Calculated properties

Formula & Space group & Functional & Remark & Cell volume per atom [Å^3/atom] \\
\hline
Cr₃N & P6̄m2 & r2SCAN & doubtful & 10 \\
Sr5CaSn2O2 & I4/mmm & r2SCAN & - & 26 \\